Calculations on K5AgS3 (P-62m) (-3% (0001) biaxial strain) with PBEsol yield an energy relative to the unstrained cell of 12.60 meV/atom and a mean in-plane stress, positive in tension of -2.233 GPa. With CHGNet 0.3.0+D3(BJ) (machine-learned potential), we obtain for a freestanding sheet of HfZrSe4 (uniaxial strain εxx = -3%, x ∥ shortest lattice vector) an energy relative to the unstrained cell of 2.746 meV/atom and a uniaxial stress, positive in tension of -0.757 N/m. With MACE-MPA-0 (machine-learned potential), we obtain for CoPt3Si8 (Cmmm) (under uniaxial strain of +3% in the [001] direction) an energy relative to the unstrained cell of 3.935 meV/atom and a uniaxial stress, positive in tension of 2.760 GPa. Calculations on LiMg (P-6m2) (-0.75% (10-10) biaxial strain) with MEAM (force field) yield an energy relative to the unstrained cell of 0.190 meV/atom and a mean in-plane stress, positive in tension of -0.203 GPa. With SevenNet-0 (machine-learned potential), we obtain for Sr2RuSnO6 (I4/m) (under uniaxial strain of +1.6% in the [001] direction) an energy relative to the unstrained cell of 1.712 meV/atom and a uniaxial stress, positive in tension of 2.534 GPa. Calculations on Ga2Al2N3As (P3m1) (under uniaxial strain of -2% in the [11-20] direction) with CHGNet 0.3.0 (machine-learned potential) yield an energy relative to the unstrained cell of 1.900 meV/atom and a uniaxial stress, positive in tension of -2.213 GPa. With PBEsol, we obtain for Ga5AlP4As2 (Cm) (-3% (100) biaxial strain) an energy relative to the unstrained cell of 16.70 meV/atom and a mean in-plane stress, positive in tension of -4.319 GPa. With LAK, we obtain for HfTiN2 (P4/mmm) (+2% (001) biaxial strain) (remark: doubtful) an energy relative to the unstrained cell of 15.77 meV/atom. With PBEsol, we obtain for LaP5 (lanthanum pentaphosphide) (P21/m) (-1.5% (001) biaxial strain) (remark: doubtful: this method may have relaxed the cell to another structure than the given one) an energy relative to the unstrained cell of 4.561 meV/atom and a mean in-plane stress, positive in tension of -2.502 GPa. With PET-MAD-S 1.6+D3(BJ) (machine-learned potential), we obtain for PbBi6Te10 (R-3m) (-2.25% biaxial strain in the (0001) plane) an energy relative to the unstrained cell of 5.834 meV/atom and a mean in-plane stress, positive in tension of -1.226 GPa. With rigid-ion Morse (force field), we obtain for tetragonal calcium titanate perovskite (+2.4% biaxial (001) strain at constant perpendicular cell length) an energy relative to the unstrained cell of 14.60 meV/atom and a mean in-plane stress, positive in tension of 8.127 GPa. Calculations on MgO (Fm-3m) (+2.4% biaxial strain in the (001) plane) with SCAN yield an energy relative to the unstrained cell of 9.869 meV/atom and a mean in-plane stress, positive in tension of 7.117 GPa. Calculations on ZnLa2P2Te (P-6m2) (+0.75% (0001) biaxial strain) with PBE yield an energy relative to the unstrained cell of 0.757 meV/atom and a mean in-plane stress, positive in tension of 0.521 GPa. Calculations on cotunnite (PbCl2) (Pnma) (+3% biaxial strain in the (001) plane) with PBEsol yield an energy relative to the unstrained cell of 6.706 meV/atom and a mean in-plane stress, positive in tension of 1.399 GPa. With PBEsol, we obtain for Na2NiO2 (Immm) (under uniaxial strain of +1% in the [100] direction) an energy relative to the unstrained cell of 0.860 meV/atom and a uniaxial stress, positive in tension of 2.262 GPa. With r²SCAN, we obtain for NiAuSn8 (C222) (+2% (001) biaxial strain) (remark: doubtful) an energy relative to the unstrained cell of 7.216 meV/atom.